SnCdAg2Se2Te2 in C2
functional: r²SCAN
formation energy: -0.3 eV/atom

Ca5In4Al in P4/mmm
functional: GGA-PBEsol
lowest optical phonon at the zone centre (negative if imaginary): 49.87 cm⁻¹